DFT results

Task: estimate the LDA result for Al,Ta co-doped antipolar orthorhombic Pbca Hf0.5Zr0.5O2 with 3.12% Al and 3.12% Ta on the cation sites (zero stress, one Hf15Zr15AlTaO64 special quasirandom structure (SQS)) (remark: not checked against measurements).
Answer: theoretical VBM–CBM gap (counting any defect levels) 3.62 eV